{"formula": "a-MgAl2O4", "case": "reaction Al-O + HF → Al-F + H-O of one molecule with one Al-O bond, 3 typical bonds, averaged", "xc": "rev-vdW-DF2 on r2SCAN+rVV10 geometries", "remark": "the same calculation in r2SCAN+rVV10 missed its lab check on reaction energies; a learned potential made the glass; the search is unsure in glasses with a metal; many such bonds gave no path; at some sites the attacked bond doesn't fully break; at some sites it includes a lasting rearrangement of the glass", "reaction energy (from the free gas and the empty glass, negative if favourable) [eV]": -0.23}
{"formula": "hydroxylated bixbyite Y2O3(111) surface with 3.1 bridging OH/nm²", "case": "loss peak (mostly the O-H stretch of OH bonded to three Y) in the infrared difference spectrum (after less before, reacting groups only, field normal to the surface, 20 cm-1 line width) of the step O-H* + MoO2Cl2 → O-MoO2Cl* + HCl, lateral cell size 1.9 nm²", "xc": "r2SCAN+rVV10", "remark": "not checked against measurements; the product may have lower forms", "infrared intensity lost (per cell, as that of one line of the same height) [km/mol]": 11}
{"formula": "alpha-quartz germanium dioxide", "sg": "P3121, #152", "case": "complex formed by interstitial H and Hf substituting for Ge (H_i–Hf_Ge), charge 0, spin 1/2, about C1 symmetry, nucleus: O with 2 Ge at 1.73 to 1.78 Å, 1.78 Å from the atom with the most spin", "xc": "PBEsol on HSE06 geometries", "remark": "this charge is never the stable one", "isotropic ¹⁷O hyperfine coupling a [MHz]": -43.8, "axial ¹⁷O hyperfine coupling b (A∥ = a + 2b) [MHz]": -3.78, "quadrupole coupling eQVzz/h of ¹⁷O [MHz]": -7.64, "net spin on the atom (in its Voronoi cell) [electrons]": 0.028}
{"formula": "Si0.5Ge0.5(100)-2×1 passivated with one chlorine atom per dimer atom", "case": "one impact of a neutral 25 eV Kr atom, polar angle 0°, aim 0.1 Å from highest Si, trajectory clearing Cl at 1.9 Å above the top by 0.64 Å and Si at the top by 0.10 Å, T_slab = 0 K, depth origin at the host's highest atom, positive downward", "xc": "r2SCAN molecular dynamics", "remark": "one trajectory, not a mean", "kinetic energy of the slab (at 378.5 fs) [eV]": 7.02, "kinetic energy of the slab (at 546.4 fs) [eV]": 4.98}
{"formula": "rutile titanium dioxide", "case": "Cu substituting for Ti (Cu_Ti), total magnetic moment 2 μB for q = -1 and 1 μB for q = -2", "xc": "r²SCAN", "remark": "depends on the cell's size; this method missed its lab check", "transition level above valence band (-1/-2) [eV]": 0.67, "transition level below conduction band (-1/-2) [eV]": 1.55}
{"formula": "H-covered Si(100)-p(2×1) with all dimers doubly occupied (one H per dimer Si)", "case": "surface Si atom (bonded to H and 3 Si, and to Cu of the adsorbate; level with the adsorbate-free surface's top heavy atom) beside the adsorbed product of the step Si-H* + Cu(hfac)2 → Si-Cu(hfac)* + Hhfac, θ = 0.85 nm⁻²", "xc": "r2SCAN ΔSCF on r2SCAN+rVV10 geometries", "remark": "its lab check passed, but had no case like this; the product may have lower forms", "core-level Si 2p3/2 binding energy (from the vacuum level of the adsorbate-free surface, calibrated to one measured line) [eV]": 104.20, "core-level Si 2p3/2 binding-energy shift (relative to the substrate's own line) [eV]": 0.35, "initial-state part of the Si 2p3/2 shift (relative to the substrate's own line) [eV]": 0.14, "final-state (screening) part of the Si 2p3/2 shift (relative to the substrate's own line) [eV]": 0.21}
{"formula": "AlN (aluminum nitride)", "case": "complex formed by Si substituting for Al and Si substituting for Al (Si_Al–Si_Al), charge 0, C1 but nearly Cs symmetry, local vibrational mode: the highest of 2, mainly a stretch of N-Si", "xc": "r²SCAN", "remark": "may lie within the host's longitudinal optical band", "harmonic wavenumber [cm-1]": 919, "harmonic wavenumber (³⁰Si in place of ²⁸Si at both of the defect's Si) [cm-1]": 913}
{"formula": "a Si dangling bond (backed by two N and one O) with added Cl near the interface of Si2N2O on Si(001)", "case": "3.4 Å into the amorphous Si2N2O from interface 2", "xc": "HSE", "remark": "one site in one model; shallow levels aren't counted; a lower structure may be missing", "stable charge across the gap of Si [e]": 0.00}